C32H40N2S2 (space group P-1) by r2SCAN+rVV10 -> electron DOS effective mass 3.0 m_0, 300 K effective density of conduction-band states NC 1.3e+20 cm⁻³, E_CB2 − E_CB1 0.79 eV, effective hole mass 1.8 m_0, hole density-of-states effective mass 5.2 m_0, effective density of states in the valence band at 300 K 3e+20 cm⁻³